InTlCuAgS₄ in I-4
functional: DFT-r2SCAN
remark: without LO-TO splitting
top optical phonon: 314 cm-1

ZrHf₃S₅Te₃ in P3m1
functional: r²SCAN+D3(BJ)
remark: without LO-TO splitting
top optical phonon: 313 cm-1

BaRhNiGa2 in I-4m2
functional: DFT-PBEsol
remark: without LO-TO splitting
top optical phonon: 263 cm-1

magnesium germanium phosphide (MgGeP₂) in I-42d
functional: DFT-HSE06
remark: without LO-TO splitting
top optical phonon: 393 cm-1